Calculated properties

Calculations on orthorhombic Mg₃Au₂Al (space group Ibam) with r²SCAN yield a formation energy of -0.4 eV/atom. With r²SCAN, we obtain for orthorhombic Cu₈Ge₂As (space group Immm) an interband ε2 (3 eV) of 18 and an interband ε2 (5 eV) of 6.8. With r²SCAN, we obtain for cubic ZrNiPdSn (space group F4̄3m) a states at the Fermi level per eV per atom of its element (Zr 4d) of 0.66, a states at the Fermi level per eV per atom of its element (Ni 3d) of 0.58, a states at the Fermi level per eV per atom of its element (Pd 4d) of 0.21, a states at the Fermi level per eV per atom of its element (Sn 5s) of 0.017 and a states at the Fermi level per eV per atom of its element (Sn 5p) of 0.23. Calculations on Cs2SnI5Cl (space group I4mm) with r2SCAN+rVV10 yield an electron density of states mass of 0.25 m_e, an effective density of conduction states at 300 K of 3.1e+18 per cm³, a distance to the next conduction band of 3.90 eV, a hole mass of 1.0 m_e, a hole density of states mass of 2.0 m_e and an effective density of valence states at 300 K of 7.1e+19 per cm³. Calculations on tetragonal Li₂LaAcF₈ (space group I4̄) with r²SCAN yield a calculated least direct gap with spin-orbit coupling of 7.35 eV. Calculations on Zr6FeCu (space group I4/mmm) with r²SCAN yield a log moment slope with log volume of 1.96 and a hydrostatic bulk modulus of 105 GPa. With r2SCAN+U+rVV10, we obtain for monoclinic FeHCl₄ (space group P2₁/m) a volume of 25 Å³/atom. Calculations on rhombohedral Sc₄Cu₂AgAl (space group R3̄m) with r²SCAN yield a field gradient Vzz (Al) of -0.48 ×10²¹ V/m², a field gradient's asymmetry (Al) of 0.00, a quadrupole coupling size (Al) of 1.69 MHz and a highest NQR line (Al) of 0.507 MHz. Calculations on hexagonal manganese monogermanide (space group P6₃/mmc) with r²SCAN yield a nearest neighbours (Mn–Ge) of 2.53 Å. With r²SCAN, we obtain for tetragonal TaZn₂Ga (space group P4/mmm) a mean Bader basin volume (Ta) of 15.8 Å³, a mean Bader basin volume (Zn) of 13.9 Å³ and a mean Bader basin volume (Ga) of 15.7 Å³. Calculations on rhombohedral FrBiF₆ (space group R3̄) with r²SCAN yield an electron effective mass of 1.30 m_e. With r²SCAN, we obtain for monoclinic La₂CuZrO₆ (space group P2₁/m) a nearest neighbours (Cu–O) of 1.97 Å, a nearest neighbours (Zr–O) of 2.08 Å and a nearest neighbours (La–O) of 2.35 Å. With r2SCAN+U, we obtain for triclinic Cu₉O₂(SeO₃)₄Cl₆ (space group P1) a calculated band gap of 1.6 eV. With r²SCAN, we obtain for tetragonal Ni₂RhPt₃ (space group P4/mmm) a mean Bader basin volume (Ni) of 9.9 Å³, a mean Bader basin volume (Rh) of 13.6 Å³ and a mean Bader basin volume (Pt) of 16.2 Å³. With r²SCAN, we obtain for triclinic Ba₁₃Au₂ (space group P1̄) a magnetisation of 0.001 T and a spin polarisation at Fermi level of 2 %. Calculations on tetragonal KBa₂AsO (space group P4/mmm) with r2SCAN+SOC yield a valence spin splitting of 0.00 meV, a valence spin splitting coefficient α of 0.00 eV Å, a conduction spin splitting of 0.00 meV and a conduction spin splitting coefficient α of 0.00 eV Å.